DFT results

Q: What does DFT (PBEsol) give for Cs2NaAlCl6 [Fm-3m, #225] (biaxially strained by -3% in the (001) plane, cell otherwise fixed)?
A: The electron effective mass m* is 0.44 m_0.

Q: What does DFT (PBEsol) give for ZnO [F-43m]?
A: The crystal density is 5.733 g/cc, the ⟨dNN⟩ is 1.971 Å, the lattice parameter along the a axis is 4.551 Å and the average distance from the O site to its 4 nearest neighbors is 1.971 Å.
When ZnO (F-43m) is measured, a = 4.47 Å (zinc-blende). When ZnO (zincite, P63mc) is measured, the density is 5.68 g/cm³ (from specific gravity).